Computed values

PBEsol+SOC run on MnNiTe [R3m] finished: net moment = 0.0 μB per atom
r²SCAN run on TiWPd2Si2 [P2_1/m] finished: volume = 15 Å³ per atom
r²SCAN run on SrSn3Ti4O12 [Amm2], -1.5% uniaxial strain along [010], other dimensions held finished: energy relative to the unstrained cell = 2.217 meV/atom, uniaxial stress, positive in tension = -3.104 GPa
GGA-PBEsol run on Ni3Cu7 [C2/m] finished: energy of formation = 0.0 eV per atom
PET-MAD-S 1.6 (machine-learned potential) run on Ti2PSn [P63/mmc] (remark: without LO-TO splitting) finished: top optical phonon = 428 cm⁻¹
SevenNet-0 (machine-learned potential) run on Al6As3Sb2Bi [C2/m] finished: volume = 22 Å³ per atom
GGA-PBEsol run on AuSn4InSb4 [P2], -1.5% uniaxial strain parallel to [001] finished: longest distance from Sb to its first shell of neighbours = 3.615 Å
r²SCAN run on CaHgZnSi2 [I-4m2] finished: volume = 20 Å³ per atom
PET-MAD-S 1.6+D3(BJ) (machine-learned potential) run on Zr2SnS6 [P-3m1], -2.4% isotropic strain within the (0001) plane finished: energy relative to the unstrained cell = 13.51 meV/atom, mean in-plane stress, positive in tension = -4.054 GPa
r²SCAN+rVV10 run on MgZr3O [Cmcm] finished: volume = 18 Å³ per atom
EAM (force field) run on Pt4Al [I4/m] finished: lowest optical phonon at the zone centre (negative if imaginary) = 91.75 cm⁻¹
r²SCAN run on Hg4SSe2Te [R3m], -0.75% biaxial strain in the (10-10) plane finished: volume = 30 Å³ per atom
WC run on Cu6SnO8 [Fm-3m], at 6 GPa finished: density of states within about 0.4 eV of the Fermi level = 0.426 states/eV per atom
WC run on PbNiBiF [P4/nmm], +1.5% axial strain along [001] at fixed cross-section (remark: doubtful: the k-mesh, or the interpolation on it, may be too coarse) finished: density of states within about 0.2 eV of the Fermi level = 0.632 states/eV per atom
GGA-PBEsol run on ordered MgS0.5Te0.5 [I-42d] (remark: doubtful) finished: hole mass (harmonic mean over directions) = 0.737 m_e
r²SCAN run on WIrO4 [Cmmm], -1% isotropic strain within the (100) plane finished: lattice constant a = 6.586 Å, lattice constant b = 6.638 Å, lattice constant c = 3.013 Å, density = 11.10 g/cm³, mean distance to the nearest neighbour = 1.963 Å, shortest distance from W to its first shell of neighbours = 1.925 Å
BEEF-vdW run on CoSc2O [R-3m] finished: energy of formation = -1.5 eV per atom
HSE run on AgAu3Al4O8 [Imm2] finished: computed band gap = 1.8 eV
mTASK run on MnSe [P6_3mc] (remark: not the ground state) finished: hole mass (harmonic mean over directions) = 0.383 m_e, largest spin moment on one atom = 4.641 μB
PET-OMat-S (machine-learned potential) run on Ti4GeN2 [Cmcm] finished: bulk modulus = 186 GPa
HSE run on Ta2Ga [I4/mmm] finished: bulk modulus = 188 GPa
vdW-DF2 run on V4NO [I41md], on the lattice of Ti4NO finished: density of states within about 0.4 eV of the Fermi level = 1.175 states/eV per atom
SevenNet-0 (machine-learned potential) run on ordered SnS0.4Se0.4Te0.2 [R3m], under an applied pressure of 2 GPa finished: volume = 27 Å³ per atom
HSE run on Zr2WGe6 [C222] finished: computed band gap = 0.0 eV